Task: estimate the r2SCAN on HSE06 geometries result for a substitutional Tc impurity at the Si site in 4H-silicon carbide (space group P63mc, no. 186) (4H polytype, charge +1, spin 1, on the quasi-cubic site of Si, about C3v symmetry, nucleus: C with 3 Si at 1.90 Å and 1 Tc at 1.99 Å, 1.99 Å from the atom with the most spin) (remark: in a test radical the isotropic part was over 25% off the all-electron value).
Answer: isotropic ¹³C hyperfine coupling a -8.69 MHz and axial ¹³C hyperfine coupling b (A∥ = a + 2b) -1.03 MHz

Task: estimate the DD-PBE0 on HSE06 geometries result for the Sn–O complex (Sn(C)–O(C)) in carbon (C) (space group Fd-3m, no. 227) (charge +1, spin 1/2, about Cs symmetry, nucleus: C with 4 C at 1.53 to 1.55 Å, 2.35 Å from the atom with the most spin).
Answer: isotropic ¹³C hyperfine coupling a 21.0 MHz, axial ¹³C hyperfine coupling b (A∥ = a + 2b) 3.11 MHz and net spin on the atom (in its Voronoi cell) 0.024 electrons